Computed values

amorphous Ga-Zn-O with Ga:Zn = 2:1, O atom (bonded to 3 Ga; 2.82 Å from the defect) at interstitial H (charge -1; as H on metal; nearest metals Ga at 1.6 Å, Ga at 2.0 Å, Ga at 2.5 Å, Ga at 3.1 Å and Zn at 3.4 Å); DFT-r2SCAN (remark: not checked against measurements; a learned potential made the glass; usually not the lowest form at this charge; without the cell's charged background, about 0.2 eV higher per unit of positive charge; with the core hole its sign may differ); O 1s BE shift (initial state only) vs. mean O BE of the defect-free film: 1.01 eV; initial-state O 1s core-level binding energy shift relative to the same atom in the defect-free structure: -0.06 eV
tantalum carbide (Fm-3m), Ga solute, rich limits from the elemental reference phases or the onset of spontaneous vacancy formation, neglecting secondary compound phases; PBEsol on r2SCAN geometries (remark: not checked against measurements); equilibrium E<sub>a</sub> for interstitial diffusion from the ground-state site, Ta-rich: 8.56 eV; equilibrium E<sub>a</sub> for interstitial diffusion from the ground-state site, C-rich: 8.99 eV
amorphous In-Zn-O with In:Zn = 2:1, O atom (of those within 4 Å) whose 1s level changes most at an O vacancy (charge +2); HSE06 on r2SCAN geometries (remark: such values missed their lab check; a learned potential made the glass; some sites aren't minima in HSE06; some sites include a lasting rearrangement of the glass); mean ¹⁷O abs(C_Q), 4 sites bonded to 3 In: 4.46 MHz; mean abs(C_Q) of ¹⁷O bonded to 3 In and 1 Zn (9 sites): 2.50 MHz; mean ¹⁷O abs(C_Q), 12 sites bonded to 4 In: 2.89 MHz
baddeleyite (zirconia), complex formed by an O monovacancy and a Ca atom occupying a Zr lattice site (V<sub>O</sub>–Ca<sub>Zr</sub>), defect charge -2, O site with CN = 3, host d(O–Zr) = 2.05–2.16 Å; DFT-r2SCAN (remark: such values missed their lab check); O 1s E<sub>B</sub>(defective) − E<sub>B</sub>(pristine) in the initial-state picture for an atom 3.3 Å from the defect centre: -0.29 eV; initial-state O 1s ΔBE referenced to the defect-free host (1 atom, distance to defect center 3.4 Å, algebraic minimum over 2 nonequivalent sites at that distance): -0.56 eV; initial-state O 1s core-level binding energy shift relative to the pristine crystal for an atom 3.4 Å from the defect center (higher value of 2 inequivalent site types at that distance): -0.34 eV; O 1s E<sub>B</sub>(defective) − E<sub>B</sub>(pristine) in the initial-state picture for an atom 3.5 Å from the defect centre: -0.22 eV; average change in oxygen 1s binding energy from its perfect-crystal value for 2 atoms 3.6 Å from the defect center (initial-state approximation): -0.24 eV
quartz (silica) (P3<sub>2</sub>21), complex formed by a K interstitial defect and an Al atom occupying a Si lattice site (K<sub>i</sub>–Al<sub>Si</sub>), charge 0, C1 symmetry, atom: the defect's Al, with 4 O as neighbours; DFT-r2SCAN; highest local vibrational mode (LVM) frequency with only this atom allowed to move: 648 1/cm; Einstein-oscillator wavenumber ν̃_E for one atom vibrating along its second-stiffest axis in an otherwise rigid lattice: 530 1/cm; Einstein wavenumber along the softest principal axis (all other atoms fixed): 484 1/cm
hydroxylated monoclinic HfO2(001), with 7.6 bridging OH per nm², N atom (bonded to 2 H and N, and to Hf of the surface) of intact adsorbed N2H4, coverage 0.95 per nm²; PBEsol ΔSCF on r2SCAN+rVV10 geometries (remark: not checked against measurements); N 1s core-level shift with respect to N bound to 2 H and another N in gaseous N<sub>2</sub>H<sub>4</sub>: 0.24 eV
non-crystalline In–Ga–Zn oxide with [In]:[Ga]:[Zn] = 4:1:1, mean spectrum of 8 random O atoms, defect-free, melt-quenched sample 5, broadened by 1 eV, energy scale aligned to the experimental peak of ZnO; r2SCAN with a full core hole (remark: such values missed their lab check; a learned potential made the glass); photon energy at which the O K-edge absorption cross section first reaches 0.25 Mb: 531.65 eV; O K-edge XAS intensity-weighted average energy (IWAE, 528–548 eV): 538.31 eV; O K-edge XANES peak energy (peak 1 of 2): 533.6 eV; absorption peak position E<sub>peak</sub> at the O K edge (peak 2 of 2): 539.0 eV
zinc-blende SiGe, complex formed by a H interstitial defect and a Si monovacancy (H<sub>i</sub>–V<sub>Si</sub>), ordered alloy, total magnetic moment 1 μB for q = 0 and 2 μB for q = -1; DD-r2SCAN (remark: the spin is unsure; such values missed their lab check); lattice relaxation energy in charge state 0, starting from the relaxed structure of charge state -1: 0.12 eV; Huang-Rhys parameter for charge state 0, from the relaxed geometry of charge state -1: 12; ħω_eff, charge state q = 0, along the 0/-1 configuration coordinate: 10 meV; lattice relaxation energy in charge state -1, starting from the relaxed structure of charge state 0: 0.13 eV; Huang-Rhys parameter for charge state -1, from the relaxed geometry of charge state 0: 13; ħω_eff, charge state q = -1, along the 0/-1 configuration coordinate: 10 meV
reaction CNH* → NH* + C* on Al/Cu-terminated η2-CuAl(001) (axes b < c < a); RPBE//rev-vdW-DF2 (remark: not checked against measurements); ΔE<sub>rxn</sub> (species adsorbed separately): -0.29 eV
first transition state in the aqueous cleavage of the Si-Si bond of Si(SiH3)3-SiH3 (a cluster model of silicon) by water (helped by NH3), 3 further explicit waters, etchant at 1 mol/L, associative path; at this point: Si-O forms and H transfer; ωB97M-V/SMD//B3LYP-D4; Si-Si Wiberg bond order (bond to the leaving group): 0.96; partial charge on the central Si from IAO population analysis: 0.13 e; IAO partial charge of the leaving silicon atom: 0.38 e; Si-O Wiberg bond order (forming bond): 0.27
initially bare VN(100) after substitution of 1.5 N per nm², each by 3 Cl, removal of one surface atom as VCl(g), A = 0.67 nm² per surface cell; rev-vdW-DF2//r2SCAN+rVV10 (remark: not checked against measurements; an upper bound; its electronic state is in doubt); E<sub>removal</sub> (easiest site found, any ligands from the surface): 6.29 eV
additional indium atom in the amorphous Cu<sub>50</sub>Zr<sub>50</sub> matrix, seeded in the largest open-volume sites and relaxed, site-averaged; PBEsol on r2SCAN geometries (remark: not checked against measurements; a learned potential made the glass; some hops don't start from their lowest state; some hops end in hardly any well); solution energy at the easiest hop's saddle against bulk In: 0.94 eV
non-crystalline In–Ga–Zn oxide with [In]:[Ga]:[Zn] = 2:1:3, In atom (with a share of the trapped electrons; neighbours O at 2.09, 2.11, 2.17, 2.29 and 2.49 Å; nearest metal In at 2.72 Å; 2.26 Å from the defect) at an O vacancy holding one H (charge -1; as H on metal; the missing O was bonded to 2 In and 2 Zn; nearest metals In at 1.4 Å, In at 2.3 Å, Zn at 2.4 Å, Zn at 3.1 Å and Zn at 3.1 Å); r2SCAN ΔSCF (remark: not checked against measurements; a learned potential made the glass; it may ionize in a larger cell; metals trap two of the electrons, and in HSE06 such forms are almost never as stable as charge +1; without the cell's charged background, about 0.2 eV higher per unit of positive charge); In 3d core-level binding energy shift relative to the In average in the defect-free film: -0.75 eV
initially bare rutile GeO2(110), after replacing 3.7 O per nm² by 2 Cl each, 1.07 nm² cell; r2SCAN+rVV10 (remark: sensitive to the slab's thickness); number of cleaved back bonds in the supercell: 0
Hf(NMe2)4 adsorbed on AlN(0001), with OH on three in four of the top Al atoms and H2O on the rest, coverage 1.00 per nm², intact; HSE06-D3//r2SCAN+rVV10 (remark: not checked against measurements; the slab has an unscreened polarization field; the surface is metastable, as it has a lower form; at best metastable, as a reacted form is lower in r2SCAN+rVV10); binding energy to the surface (negative if bound): -1.17 eV
amorphous In-Zn-O with In:Zn = 1:1, O atom (bonded to 1 In and 3 Zn; 1.83 Å from the defect) at interstitial H (charge +1; as a hydroxyl; nearest metals Zn at 2.5 Å, Zn at 2.6 Å, Zn at 2.6 Å, In at 2.6 Å and In at 2.8 Å); DFT-r2SCAN (remark: not checked against measurements; a learned potential made the glass; without the cell's charged background, about 0.2 eV higher per unit of positive charge; with the core hole its sign may differ); O 1s BE shift (initial state only) vs. mean O BE of the defect-free film: -0.19 eV; initial-state O 1s core-level binding energy shift relative to the same atom in the defect-free structure: 0.11 eV
CH2 adsorbed on Si-terminated tetragonal MoSi2(112) precovered with 6.5 CH3 per nm², 1.24 nm² cell; rev-vdW-DF2 (remark: this method missed its lab check on clean surfaces; the surface itself rearranges; the layer has a lower arrangement that the search missed; may include a further rebuilding of the surface); ΔE<sub>form</sub> (ref. CH<sub>4</sub>(g) and H<sub>2</sub>(g)): 0.87 eV; ΔE<sub>ads</sub> relative to the clean surface (positive = weaker adsorption): 0.28 eV
reactant complex (RC) of the protolysis RuF5(g) + HI(g) → RuF4I(g) + HF(g), spin-3/2 state; PW6B95-D3(BJ)//ωB97X-D3(BJ) (remark: not checked against measurements); enthalpy at 298 K with respect to the infinitely separated reactants: -82.1 kJ mol⁻¹
intermediate of the gas-phase ligand exchange MoCp2Cl2 + Al(CH3)3 → Mo(CH3)Cp2Cl + Al(CH3)2Cl, singlet, whose only reacting bonds are the old Al-C and the new Al-Cl, off the path; ωB97X-D3(BJ) (remark: spin-contaminated); entropy change from the isolated reactants at 298 K and 1 bar: -174.3 J/(mol K); Hirshfeld partial charge summed over the first reactant's atoms: 0.45 e; absolute net spin density on the first-reactant fragment: 0.00
wurtzite gallium nitride, Si atom occupying a N lattice site (Si<sub>N</sub>), charge-neutral paramagnetic centers with 1 unpaired electron, N<sub>def</sub> = 1×10^20 cm^-3; r2SCAN + T-matrix and Boltzmann transport (remark: this method missed its lab check; leaves out scattering by the defect's spin or reorientation; the change in the bonds probably reaches beyond the atoms calculated); average inverse relaxation time for phonon-defect scattering at 1 THz (mass term only): 0.0018 ns⁻¹; average inverse relaxation time for phonon-defect scattering at 1.5 THz (mass term only): 0.0091 ns⁻¹; average inverse relaxation time for phonon-defect scattering at 2 THz (mass term only): 0.029 ns⁻¹; average inverse relaxation time for phonon-defect scattering at 3 THz (mass term only): 0.16 ns⁻¹; average inverse relaxation time for phonon-defect scattering at 4 THz (mass term only): 0.66 ns⁻¹; average inverse relaxation time for phonon-defect scattering at 6 THz (mass term only): 0.84 ns⁻¹
clean Ir(111) surface, band of the in-plane vibration of H bonded to three Ir (the lower in wavenumber of 2 such; one mode per cell) at the reacting site before the step F* + H* → HF (earlier: HF dissociates at a bond to H), A<sub>cell</sub> = 1.0 nm²; r2SCAN+rVV10 (remark: not checked against measurements); infrared intensity I<sub>⊥</sub> (per cell, field perpendicular to the surface plane): 0.0 km/mol
pyridine adsorbed on GaAs(100)-(2×2), ending in As dimers with one H each, associative (non-dissociative) adsorption at 0.78 nm⁻²; rev-vdW-DF2//r2SCAN+rVV10 (remark: not checked against measurements); binding energy to the surface (negative if bound): -0.43 eV
polar orthorhombic (Pca21) Hf0.75Zr0.25O2 with Mg on 3.12% of the cation sites and compensating vacancies on 1.56% of the O sites, stress-free, one quasi-random Hf23Zr8MgO63 cell, single domain, axis 1 the long one and 3 along the polarization as counted from fluorite; DFT-PBEsol (remark: not checked against measurements); piezoelectric tensor component e<sub>33</sub>: -1.23 C m⁻²; piezoelectric tensor component e<sub>31</sub>: -1.37 C m⁻²; piezoelectric tensor component e<sub>32</sub>: -1.44 C m⁻²; piezoelectric tensor component e<sub>15</sub>: -0.22 C m⁻²; piezoelectric tensor component e<sub>24</sub>: 0.68 C m⁻²
Si-doped layered hexagonal ZnO with charge-compensating cation vacancies (Si on 2.08%, vacancies on 2.08% of cation sites), layers held flat, zero stress, one Zn<sub>46</sub>SiO<sub>48</sub> special quasirandom structure (SQS); DFT-r2SCAN (remark: not checked against measurements); a-axis lattice parameter: 3.416 angstrom; cell length c: 4.454 angstrom
amorphous Ga-Zn-O with Ga:Zn = 5:1, Ga atom (neighbours O at 1.85, 1.89, 1.91 and 1.93 Å; nearest metal Ga at 3.05 Å; 3.97 Å from the defect) at an O vacancy (charge +2; the missing O was bonded to 3 Ga; nearest metals Ga at 1.9 Å, Ga at 2.8 Å, Ga at 2.9 Å, Ga at 3.1 Å and Ga at 3.6 Å); LAK on r2SCAN geometries (remark: such values missed their lab check; a learned potential made the glass; includes a lasting rearrangement of the glass); nuclear quadrupole coupling constant C_Q of ⁷¹Ga: -10.1 MHz; quadrupole asymmetry parameter η: 0.79
the reaction Al(CH3)2Cl* → Al(CH3)2* + Cl* on Al/Sc-terminated Al3Sc(111) precovered with 2.5 acac per nm², 2.03 nm² cell, acac: acetylacetonate; harmonic transition-state theory on optB88-vdW//rev-vdW-DF2 (remark: the same calculation in rev-vdW-DF2 missed its lab check on clean surfaces' barriers; the barrier may be too high, as the path starts above the reactants' lowest state; may be too fast, as any rise to the separated fragments isn't counted); log10 of the forward rate constant in s⁻¹ at 200 °C: 3.9; log10 of the forward rate constant in s⁻¹ at 300 °C: 5.3; log10 of the forward rate constant in s⁻¹ at 400 °C: 6.3; log10 of the reactive sticking probability at 300 °C, assuming no blocking by the layer: -0.4
a 5-atom Zn cluster on monolayer WS2, lowest flat-lying form; r2SCAN+rVV10; d<sub>min</sub>(Zn-Zn) in the cluster: 2.54 angstrom; minimum distance to surface S atoms: 2.98 angstrom; net Bader charge of the cluster: 0.48 e; net spin magnetisation of the cluster by Hirshfeld partitioning: 0.0 μ_B; E<sub>adh</sub>, frozen free-cluster reference (positive = bound): 1.53 eV
W(cyclo[CCHCHCHCHCH]) adsorbed on W(110); rev-vdW-DF2 (remark: this method missed its lab check; an adsorbate's ring lies on the surface, and has nearly left its metal); E<sub>form</sub> (ref. W(s), CH<sub>4</sub>(g), H<sub>2</sub>(g)): 5.35 eV
amorphous Pd<sub>80</sub>Si<sub>20</sub> with one Pd atom replaced by Na, averaged over sites; DFT-r2SCAN (remark: not checked against measurements; a learned potential made the glass; only 1 site gave a value; sites were chosen for an easy hop of the host's atom); solute–vacancy binding energy for an adjacent Pd vacancy (positive = attraction): 0.59 eV
InAl<sub>3</sub>As<sub>4</sub> (P-43m), Fe interstitial defect (Fe<sub>i</sub>), ordered phase of the alloy, optimal growth conditions for incorporation, Fe chemical potential 0 eV relative to its elemental reference; r2SCAN with HSE06 band edges (remark: a lower state may be missing; an unsure finite-size correction; not checked against measurements); formation energy at the VBM for charge state +3: 0.68 eV
amorphous In-Ga-O with In:Ga = 1:5, Ga atom (bonded to 5 O; 3.87 Å from the defect) at interstitial H (charge +1; as a hydroxyl; nearest metals Ga at 2.4 Å, Ga at 2.5 Å, Ga at 2.9 Å, In at 3.0 Å and Ga at 3.1 Å); HSE06 on r2SCAN geometries (remark: such values missed their lab check; a learned potential made the glass; includes a lasting rearrangement of the glass); nuclear quadrupole coupling constant C_Q of ⁷¹Ga: 10.2 MHz
Ce-doped MgZnO<sub>2</sub> (Pmc2₁), 12.5% Ce_Mg, 2.6×10²¹ cm⁻³, ordered alloy, periodically repeated neutral dopants, lattice constants fixed at the undoped r2SCAN values, no SOC; DFT-r2SCAN (remark: not checked against measurements); fraction of the conduction band edge state on cerium: 5.3 %; exchange splitting of the conduction band minimum (minority minus majority spin): 0.036 eV